{"formula": "TaHfSi2C4", "sg": "#156", "xc": "SevenNet-0 (machine-learned potential)", "energy of formation [eV/atom]": -0.22}